First-principles data

r²SCAN+D3(BJ) gives a neutral In monovacancy in Ba2InGa3 intermetallic (Fmmm) (24 atoms/cell) a density of states within about 0.4 eV of the Fermi level of 0.549 states/eV per atom.
TM gives neutral O in an interstitial position in In4BSb5 (Cm) (30-atom supercell, referenced to the pure elements) (remark: doubtful: it includes the strain energy of another functional's geometry) a formation energy of -3.25 eV.
DFT-r2SCAN predicts that the (100) surface of YSc4N5 (C2/m) (13.9 Å film) has an ionization potential of 3.89 eV.
DFT-r2SCAN predicts that an InAlPSb(11-20) slab (R3m) (10.5 Å thick film) has an electron affinity of 4.12 eV.